Calculations on amorphous Hf48Si35Al17 oxide with r2SCAN meta-GGA (remark: a learned potential made the glass) yield a static relative permittivity εr of 10.736.
With r2SCAN meta-GGA, we obtain for Zn0.63Sn0.29Al0.08O1.33 glass (remark: a learned potential made the glass) a static relative permittivity εr of 13.530.
With r2SCAN meta-GGA, we obtain for Si0.59Sr0.23Ca0.18O1.59 glass (remark: a learned potential made the glass) a static relative permittivity εr of 7.932.
With r2SCAN meta-GGA, we obtain for Zn0.7Sn0.3O1.3 glass (remark: a learned potential made the glass) a static relative permittivity εr of 14.069.
Calculations on Ta0.67Hf0.23Zr0.1O2.335 glass with r2SCAN meta-GGA (remark: a learned potential made the glass) yield a static relative permittivity εr of 18.060.
Calculations on Al0.77B0.15Na0.08O1.42 glass with r2SCAN meta-GGA (remark: a learned potential made the glass) yield a static relative permittivity εr of 7.181.
With r2SCAN meta-GGA, we obtain for AlLaBOxNy glass (Al:La:B = 58:36:6, O:N = 61:39) (remark: a learned potential made the glass) a static relative permittivity εr of 17.837.
Calculations on amorphous Sb24S50Te26 with r2SCAN+rVV10 (remark: a learned potential made the glass) yield a total static dielectric constant of 30.1.
With r2SCAN meta-GGA, we obtain for Zn0.71Sn0.22In0.07O1.25 glass (remark: a learned potential made the glass) a static relative permittivity εr of 13.395.
With r2SCAN meta-GGA, we obtain for B0.59Li0.25Y0.16O1.25 glass (remark: a learned potential made the glass) a static relative permittivity εr of 8.814.
With r2SCAN meta-GGA, we obtain for amorphous Hf67Zr20Si13 oxide (remark: a learned potential made the glass) a static relative permittivity εr of 17.079.
With r2SCAN meta-GGA, we obtain for Si0.5Ca0.39Mg0.11O1.5 glass (remark: a learned potential made the glass) a static relative permittivity εr of 8.043.
With r2SCAN meta-GGA, we obtain for Ta0.9Ti0.1O2.45 glass (remark: a learned potential made the glass) a static relative permittivity εr of 19.635.
Calculations on Si0.4Al0.36La0.24O1.7 glass with r2SCAN meta-GGA (remark: a learned potential made the glass) yield a static relative permittivity εr of 11.006.
Calculations on Al0.72Si0.12Hf0.09Ta0.07O1.675 glass with r2SCAN meta-GGA (remark: a learned potential made the glass) yield a static relative permittivity εr of 9.549.
With r2SCAN meta-GGA, we obtain for Nb0.72Ge0.14Zr0.14O2.36 glass (remark: a learned potential made the glass) a static relative permittivity εr of 21.239.
With r2SCAN meta-GGA, we obtain for AlHfMgSiOxNy glass (Al:Hf:Mg:Si = 63:20:11:6, O:N = 92:8) (remark: a learned potential made the glass) a static relative permittivity εr of 11.439.
With r2SCAN meta-GGA, we obtain for Al0.74B0.12Ti0.09Ca0.05O1.52 glass (remark: a learned potential made the glass) a static relative permittivity εr of 9.040.
With r2SCAN meta-GGA, we obtain for Ge0.39Te0.34S0.27 glass (remark: a learned potential made the glass) a static relative permittivity εr of 15.590.
Calculations on amorphous Si55Ca27Al18 oxynitride with 14% N with r2SCAN meta-GGA (remark: a learned potential made the glass) yield a static relative permittivity εr of 8.187.
With r2SCAN meta-GGA, we obtain for Zr0.52Ge0.48O2 glass (remark: a learned potential made the glass) a static relative permittivity εr of 13.243.
With r2SCAN meta-GGA, we obtain for Zr0.39Hf0.35Al0.26O1.87 glass (remark: a learned potential made the glass) a static relative permittivity εr of 18.446.
Calculations on Nb0.39Si0.37Ge0.24O2.195 glass with r2SCAN meta-GGA (remark: a learned potential made the glass) yield a static relative permittivity εr of 8.183.
With r2SCAN meta-GGA, we obtain for amorphous Si62Na25Al13 oxide (remark: a learned potential made the glass) a static relative permittivity εr of 5.571.
With r2SCAN meta-GGA, we obtain for Al0.4Mg0.31Si0.29O1.49 glass (remark: a learned potential made the glass) a static relative permittivity εr of 7.930.
Calculations on amorphous Hf78La14Si8 oxide with r2SCAN meta-GGA (remark: a learned potential made the glass) yield a static relative permittivity εr of 18.203.
With r2SCAN meta-GGA, we obtain for Al0.5Ti0.32Ta0.18O1.84 glass (remark: a learned potential made the glass) a static relative permittivity εr of 14.965.
Calculations on AlBSiOxNy glass (Al:B:Si = 49:39:12, O:N = 65:35) with r2SCAN meta-GGA (remark: a learned potential made the glass) yield a static relative permittivity εr of 7.682.
With r2SCAN meta-GGA, we obtain for Al0.47Si0.33Sr0.2O1.565 glass (remark: a learned potential made the glass) a static relative permittivity εr of 7.804.
With r2SCAN meta-GGA, we obtain for HfSiOxNy glass (Hf:Si = 62:38, O:N = 73:27) (remark: a learned potential made the glass) a static relative permittivity εr of 15.074.
Calculations on Ta0.51Hf0.49O2.255 glass with r2SCAN meta-GGA (remark: a learned potential made the glass) yield a static relative permittivity εr of 19.607.
With r2SCAN meta-GGA, we obtain for Hf0.88Y0.12O1.94 glass (remark: a learned potential made the glass) a static relative permittivity εr of 19.588.